Simulation summary

1. bare C54-TiSi₂(001) vs. a-HfO₂ (6.7 OH/nm²), initial uptake of MoO2Cl2 after the inhibitor pyridine (100 Pa; a full layer wherever it stays), precursor gas at 10 Pa: transition-state theory on r2SCAN+rVV10 (no better than guessing on published processes) (remark: this method missed its lab check on sticking probabilities; first steps on ideal surfaces, not a film's selectivity; one patch of a glass that a learned potential made; the limits are for a further step that takes 1 s or no time; the slab has a lower form; this approach missed its lab check on selectivity; uptake on TiSi2(001) is rough) lower bound of log10 of the TiSi₂(001)-to-HfO₂ uptake-rate ratio at 400 °C -1.7, lower bound of log10 of the TiSi₂(001)-to-HfO₂ uptake-rate ratio at 550 °C -4.7, upper estimate of the log10 relative uptake rate, TiSi₂ (001) versus HfO₂, at 400 °C 0.0, upper estimate of the log10 relative uptake rate, TiSi₂ (001) versus HfO₂, at 550 °C 0.0
2. diamond (C), substitutional Sb impurity, +1 charge state, excluding phonon scattering by free carriers: HSE06 (partly with r2SCAN force constants) + T-matrix and Boltzmann transport (remark: the same calculation in r2SCAN missed its lab check on dopants that give free carriers; from a small supercell, whose images affect the defect strongly) lattice thermal conductivity at room temperature for a defect concentration of 1 × 10¹⁷ cm⁻³ 2580 W/(m·K), lattice thermal conductivity at room temperature for a defect concentration of 1 × 10¹⁸ cm⁻³ 2360 W/(m·K), phononic thermal conductivity at room temperature with 1 × 10¹⁹ defects per cubic centimetre 1560 W/(m·K), lattice thermal conductivity at room temperature for a defect concentration of 1 × 10²⁰ cm⁻³ 503 W/(m·K)